Calculated properties

Crystal, Symmetry, Method, Debye characteristic temperature from elastic data [K]
ZnScLa2, P4mm, PBEsol, 230.9
Pd3CuCo12, P-6m2, EAM (force field), 354.6